BaMg2CrH8 (P-3m1) by r²SCAN => magnetic moment at the Cr site 1.35 μ_B
IrYCa (No. 216) by r²SCAN => mean Bader basin volume V_Bader of Ca 14.7 Å³, mean Bader basin volume V_Bader of Y 19.3 Å³, mean Bader basin volume V_Bader of Ir 44.1 Å³